DFT results

compound  method  ΔE for As(s) release (RPA) [eV per As atom]
loellingite FeAs2  the RPA on a reaction (on r2SCAN's orbitals)  0.53